DFT results

When calcite-type GaBO3 in R-3c is calculated with r2SCAN+rVV10, the enthalpy of formation is -2.40 eV atom⁻¹.
We ran r2SCAN+U on MnCrSbO6 in P-421m and found that its enthalpy of formation is -1.93 eV atom⁻¹.
When SrCa2N2 in P-3m1 is calculated with r2SCAN, the enthalpy of formation is -0.82 eV atom⁻¹.
We ran r2SCAN+rVV10 on NaIrS2 in R-3m and found that its enthalpy of formation is -0.86 eV atom⁻¹.
When cobalt orthoborate (Co3(BO3)2) in R3c is calculated with r2SCAN, the enthalpy of formation is -1.75 eV atom⁻¹.
We ran r2SCAN on SrZn2Sb2 in P-3m1 and found that its enthalpy of formation is -0.61 eV atom⁻¹.
When ZnIn2S4 in P21 is calculated with r2SCAN+rVV10, the enthalpy of formation is -0.73 eV atom⁻¹.
When KCuMnF6 in I-4m2 is calculated with r2SCAN, the enthalpy of formation is -2.59 eV atom⁻¹.
When LuRuO4 in C2/c is calculated with r2SCAN, the enthalpy of formation is -2.14 eV atom⁻¹.
When AgSc2Se4 in Fd-3m is calculated with r2SCAN+rVV10, the enthalpy of formation is -1.37 eV atom⁻¹.
When Li2BeCl4 in Pnma is calculated with r2SCAN0, the enthalpy of formation is -1.94 eV atom⁻¹. Experimentally, Li2BeCl4 (phase not stated) has a formation enthalpy of -1320 kJ/mol (298 K).
We ran HSEsol on Ba2ZrSnO6 in P4/mmm and found that its enthalpy of formation is -2.96 eV atom⁻¹.